DFT results

Crystal  Symmetry  System  Functional  Remark  Result
hexagonal indium nitride  P6_3mc  wurtzite, uniaxial tension along [10-10], all other stress components relaxed  HSE06 on r²SCAN geometries  the same calculation in r2SCAN missed its lab check  ideal tensile strength (estimated at r2SCAN's peak strain) 25.8 GPa
ruthenium  P6_3/mmc  ordered Hf-for-Ru substitution (1 per 16 Ru sites), Ru15Hf (P-6m2), uncharged cell, stretched in the [0001] direction with all other strains free to relax  GGA-PBEsol  not checked against measurements; earlier instabilities weren't tested; the pure host has one before its peak  ideal tensile strength (first peak of the true stress) 36.7 GPa; engineering tensile strain at the peak stress 12.5 %; change in the ideal tensile strength from the pure host's -23.0 %
rhombohedral germanium telluride  R3m  polar rhombohedral phase, tension in the [10-1-1] direction, other stresses zero  r2SCAN meta-GGA  this method missed its lab check; the functionals may not fail in the same way  ideal tensile strength (first peak of the true stress) 1.56 GPa; ratio of the ideal strength to the Young's modulus 0.041
germanium  Fd-3m  ordered Sb-for-Ge substitution (1 per 16 Ge sites), Ge15Sb (R3m), uncharged cell, stretched in the [111] direction with all other strains free to relax  r2SCAN meta-GGA  not checked against measurements; earlier instabilities weren't tested  ideal tensile strength (first peak of the true stress) 11.9 GPa; engineering tensile strain at the peak stress 17.5 %; change in the ideal tensile strength from the pure host's -18.5 %
hexagonal zinc oxide  P6_3mc  hexagonal wurtzite, hydrostatic pressure held at 4 GPa, stretched along [0001], other stresses kept at their hydrostatic values, stress and strain zeroed after pressurization  GGA-PBEsol  not checked against measurements  ideal tensile strength (first peak of the true stress) 34.3 GPa; engineering tensile strain at the peak stress 20 %
fcc Cu Σ5(310)[001] STGB (Co on a host site at the boundary)  -  one Co atom per 0.20 nm² of GB area, tension normal to the GB at 0 K, lateral lattice parameters fixed, 40-site bicrystal, minimum width 3.6 Å, GB spacing 12 Å  GGA-PBEsol  not checked against measurements; usually a few % past an instability  ideal tensile strength (the highest normal stress) 20.6 GPa